First-principles data

Task: estimate the LAK on r²SCAN geometries result for an O atom (bonded to 3 In and 1 Ga; 3.62 Å from the defect) at an O vacancy (charge +2; the missing O was bonded to 1 In, 1 Ga and 2 Zn; nearest metals In at 2.2 Å, Ga at 2.4 Å, Zn at 2.4 Å, Zn at 2.5 Å and In at 3.6 Å) in a-InGaZnO4 model prepared by cooling at 270 K/ps (remark: such values missed their lab check; a learned potential made the glass).
Answer: ¹⁷O NMR quadrupolar coupling parameter C_Q 2.36 MHz